First-principles data

Task: estimate the GGA-PBE result for trigonal MnCoPd [#156].
Answer: density 8.960 g/cm3, nearest-neighbor distance averaged over all atoms 2.547 Å, cell length a 4.203 Å, lattice constant c 2.668 Å and average distance from the Pd site to its 14 nearest neighbors 2.767 Å

Task: estimate the GGA-PBEsol result for trigonal Mg2ZnS3 [#164].
Answer: density 3.450 g/cm3, nearest-neighbor distance averaged over all atoms 2.552 Å, cell length a 3.628 Å, lattice constant c 8.872 Å and average distance from the S site to its 6 nearest neighbors 2.564 Å